Mg$_4$NbPd$_5$ (P4/mmm, No. 123), neutral niobium vacancy ($\mathrm{V_{Nb}}$), 40-atom host supercell; DFT (LDA); N(E) within ~0.4 eV of E$_F$: 0.413 states/eV per atom
titanium disulfide (I4$_1$/amd, No. 141), tellurium incorporated on the titanium sublattice ($\mathrm{Te_{Ti}}$), site fraction 1/8; DFT (LDA) (remark: doubtful: it includes the strain energy of another functional's geometry); substitutional energy: 4.37 eV
PtTe5 (P2/m), (100) surface, 10.2 Å film; rVV10; N(E) within ~0.2 eV of E$_F$: 0.621 states/eV per atom
Sc2Ir3Ga (P-3m1), In substituting for Ga, 1 in 6; hybrid DFT (HSE06) (remark: doubtful); N(E) within ~0.4 eV of E$_F$: 0.092 states/eV per atom